DFT results

Crystal & Space group & Functional & Formation energy per atom [eV/atom] \\
\hline
MgNiO$_2$ & P4/mmm, tetragonal & r2SCANh & -2.26 \\